DFT results

Crystal & Space group & Theory & Result \\
\hline
BaMgIrIn2 & P4/mmm & r2SCAN & net magnetization 0.056 T; spin polarization ratio at the Fermi level -15 % \\
monoclinic CsTl2U3Se8 & Cm & r²SCAN+rVV10 & ⟨q_Bader⟩(Cs) 0.82 e; ⟨q_Bader⟩(Tl) 0.52 e; ⟨q_Bader⟩(U) 1.99 e; ⟨q_Bader⟩(Se) -0.98 e \\
orthorhombic ZrZn2Ga3 & Cmmm & r2SCAN & lightness (L*) 84; redness (a*) -2; b* value 0.00; chroma (C*ab) 2 \\
tetragonal Fe6GeSi & P4/mmm & r2SCAN & D(EF) 0.39 per eV per atom \\
Fr2MnSe2 & Ibam & r²SCAN+rVV10 & E_form -1.26 eV/atom \\
LaCeBr4 & P2/m & r²SCAN+rVV10 & E_form -1.93 eV/atom \\
Ba2BiInTe5 & Cmc21 & r²SCAN+rVV10 shifted to the HSE06 gap & n∞ 3.10; high-frequency dielectric constant 9.58; n at 589 nm 3.81; optical anisotropy Δn in the long-wavelength limit 0.248; birefringence Δn at 589 nm 0.683; absorption threshold for vertical transitions at α = 1 μm⁻¹ 1.59 eV \\
orthorhombic La2ZnAl & Pmm2 & r2SCAN & real part of the dielectric function at 633 nm -6.0; ε″(633 nm) 25 \\